[PBE0-D3(BJ)] the gas-phase reaction Ni(allyl)(hfac) → Ni(hfac) + allyl, hfac: hexafluoroacetylacetonato: shortest Ni-C distance to the leaving ligand in the reactant = 1.963 Å, maximum Ni–C bond distance to the dissociating ligand in the undissociated reactant = 1.977 Å, cumulative Wiberg-Mayer bond order of the leaving ligand to the remaining fragment = 1.32, q_Bader(LG), reactant (LG = leaving group) = -0.09 e, electronic dissociation energy to frozen fragments = 296 kJ mol⁻¹